DFT results

KMgTiBr₆ [Cc] was studied in r2SCAN+U+rVV10, where its Ti local moment equals 0.89 μB.
Within r2SCAN+U, BaNiCr₂O₈ [R-3] is found to have a Ni local moment of 1.69 μB and a Cr local moment of 0.04 μB.
Within DFT (r2SCAN), Zr₄Co₃Rh [Pm] is found to have a Rh local moment of -0.07 μB.
Within r2SCAN+rVV10, PuCl₂F₂ [Cmmm] is found to have a Pu local moment of 3.42 μB, a Cl local moment of -0.04 μB and a F local moment of -0.04 μB.